Calculations on the (001) surface of NiRh2Bi6 (space group Cm) (sites: 2) with the study of adsorption in the RPA (on RPBE's orbitals and structures) yield an energy of on-top OH relative to the most favourable alternative site in the random-phase approximation of 0.01 eV.